{"compound": "Ag5AuSe4", "space_group": "C2/m", "method": "r2SCAN", "ε2^inter(0.5 eV)": 15, "ε2^inter(0.75 eV)": 24, "ε2^inter(1 eV)": 23, "ε2^inter(1.25 eV)": 21, "ε2^inter(1.5 eV)": 13, "ε2^inter(2 eV)": 8.8}
{"compound": "SnIr2Te6", "space_group": "C2/m", "method": "r2SCAN+rVV10", "per-atom electron population of the occupied Sn(5s) states": 1.7, "DOS-weighted average of E − EF over occupied Sn 5s states [eV]": -7.06, "per-atom electron population of the occupied Sn(5p) states": 2.2, "per-atom electron population of the occupied Ir(5d) states": 8.1, "DOS-weighted average of E − EF over occupied Ir 5d states [eV]": -3.09, "per-atom electron population of the occupied Te(5s) states": 1.8}
{"compound": "Ti6V7", "space_group": "R-3m", "method": "r2SCAN", "magnetic moment per atom [Bohr magnetons per atom]": 0.00}
{"compound": "RhIrZn6", "space_group": "Pmm2", "method": "r2SCAN", "spectral width of the hyperbolic regime [eV]": 0.00, "⟨ε2^inter⟩ (800–2500 nm)": 34}
{"compound": "Cs3Sc2NpS6", "space_group": "C2/m", "method": "r2SCAN+rVV10", "theoretical minimum direct band gap [eV]": 0.72}
{"compound": "LaPd7P2", "space_group": "I4/mmm", "method": "r2SCAN", "average volume per atom [Å³ per atom]": 16.6}
{"compound": "Na3VO4·3H2O", "space_group": "R3", "method": "GW (G0W0@r2SCAN)", "theoretical minimum direct band gap [eV]": 7.14, "Z_VBM": 0.76, "quasiparticle renormalization factor Z at the CBM": 0.76}
{"compound": "Sr2Cu3Si5", "space_group": "Ibam", "method": "r2SCAN", "unscreened Drude ħω_p [eV]": 3.75, "minimum unscreened plasma energy over polarizations [eV]": 2.73, "lowest plasmon energy [eV]": 14.68, "absorptance averaged over the solar spectrum in the opaque limit [%]": 44, "fraction of daylight transmitted by a 10-nm-thick film [%]": 25, "spectral width of the hyperbolic regime [eV]": 0.00}
{"compound": "Ho3NSe3", "space_group": "C2/c", "method": "r2SCAN", "N-site Vzz [×10²¹ V/m²]": 0.73, "asymmetry parameter η of the N EFG tensor": 0.92, "N quadrupolar coupling constant CQ (absolute value) [MHz]": 0.359, "highest nuclear quadrupole resonance frequency of nitrogen [MHz]": 0.352}
{"compound": "CsCo2Se2", "space_group": "I4/mmm", "method": "r2SCAN", "magnetic moment per atom [Bohr magnetons per atom]": 0.00}
{"compound": "VMoNi2", "space_group": "P4/mmm", "method": "r2SCAN", "DOS(EF) [per eV per atom]": 0.70}
{"compound": "Ca4Ga3Al", "space_group": "Pmm2", "method": "r2SCAN", "ΔHf [eV atom⁻¹]": -0.47}
{"compound": "Li3TcO4", "space_group": "Pmmn", "method": "r2SCAN", "mh* (∥ c) [m_0]": 9.3, "hole effective mass along the a axis [m_0]": 17, "m*h,b [m_0]": 23}
{"compound": "C4S6", "space_group": "P2_1/c", "method": "r2SCAN+rVV10 shifted to the HSE06 gap", "theoretical excess of the optical onset over the energy gap [eV]": 0.13, "direct absorption onset at α = 10 μm⁻¹ [eV]": 2.59, "linear absorption coefficient (direct transitions, 589 nm) [per μm]": 0.00, "theoretical maximum power conversion efficiency of a 0.5 μm thick solar cell from direct absorption [%]": 13.0}
{"compound": "Ca2BeGe2O7", "space_group": "P-421m", "method": "HSE06", "theoretical energy band gap [eV]": 5.62}
{"compound": "Ca2MgSnCl8", "space_group": "P2/m", "method": "r2SCAN", "bandgap (r2SCAN, SOC not included) [eV]": 3.49}
{"compound": "Zr2Ni2Cu", "space_group": "Immm", "method": "r2SCAN", "C11 [GPa]": 215, "C12 [GPa]": 133, "C13 [GPa]": 124, "C22 [GPa]": 227, "C23 [GPa]": 102, "C33 [GPa]": 228}
{"compound": "NiVF6", "space_group": "P-1", "method": "HSE06", "theoretical energy band gap [eV]": 3.29}
{"compound": "C18H14ClNO4", "space_group": "P-1", "method": "r2SCAN+rVV10", "electron effective mass mn* (density of states) [m_0]": 17, "effective density of states in the conduction band at 300 K [cm^-3]": 1.8e+21, "E_CB2 − E_CB1 [eV]": 0.03, "hole eff. mass [m_0]": 3.1, "density-of-states mass md* for holes [m_0]": 7.1, "valence band effective density of states Nv at 300 K [cm^-3]": 4.7e+20}
{"compound": "Cr3SCl7", "space_group": "P3m1", "method": "r2SCAN+U+rVV10", "magnetic moment per atom [Bohr magnetons per atom]": 0.82}
{"compound": "C24H30CdN4O10S2", "space_group": "C2", "method": "r2SCAN+rVV10", "theoretical minimum direct band gap [eV]": 4.30}
{"compound": "CeZr2MoO8", "space_group": "Cmmm", "method": "r2SCAN+U", "hole effective mass along the a axis [m_0]": 6.4, "m*h,b [m_0]": 8.4, "mh* (∥ c) [m_0]": 23}
{"compound": "YbNiSn", "space_group": "Pnma", "method": "r2SCAN", "reflectivity at 450 nm [%]": 45, "reflectivity at 550 nm [%]": 48, "reflectivity at 633 nm [%]": 51, "reflectivity at 650 nm [%]": 52}
{"compound": "Sr2Ni3Zn2", "space_group": "C2/m", "method": "r2SCAN", "DOS(EF) [per eV per atom]": 0.55}